Compound & Space group & System & Method & Remark & Fermi contact hyperfine coupling a$_{iso}$ of ¹⁷O [MHz] & ¹⁷O dipolar hyperfine coupling T (A∥ = a$_{iso}$ + 2T) [MHz] & eQV_zz/h at the ¹⁷O nucleus [MHz] & Integrated spin magnetization in the atom's Voronoi volume [electrons] \\
\hline
m-hafnium oxide & - & Fe$_\text{Hf}$, charge +2, spin 3, about C1 symmetry, nucleus: O with 3 Hf at 2.14 to 2.21 Å, 2.91 Å from the atom with the most spin & DD-PBE0 on HSE06 geometries & a lower, rearranged state exists & -7.62 & -19.7 & -12.4 & 0.752 \\
quartz (silica) & #154 & B$_\text{Si}$-C$_\text{O}$, charge -1, spin 1, about C1 symmetry, nucleus: O with 2 Si at 1.60 to 1.64 Å, 2.84 Å from the atom with the most spin & PBEsol on HSE06 geometries & - & -3.24 & -2.25 & -4.85 & 0.035 \\